Task: estimate the rev-vdW-DF2 result for cyclo-CH2CH2CH2CHCHCH_ads at the Ru(0001) surface (remark: this method missed its lab check).
Answer: formation energy (against CH4(g) and H2(g)) 3.72 eV

Q: What does optB88-vdW//rev-vdW-DF2 give for CH3O on Mo(110) (remark: the same calculation in rev-vdW-DF2 missed its lab check)?
A: The formation energy (against CH4(g), H2O(g) and H2(g)) is -0.63 eV.

Task: estimate the HSE result for low-density amorphous InGaZnO4 (4.75 g/cm³) with one O atom replaced by Cl (Fermi level at the conduction band edge, reference states ½Cl2 and ½O2, oxygen site with original nearest neighbors Ga (1.82 Å) and In (2.06, 2.11 Å)) (remark: a learned potential made the glass; not checked against measurements; one site in one model; a lower form of another sort isn't counted).
Answer: formation energy (charge +1) 2.21 eV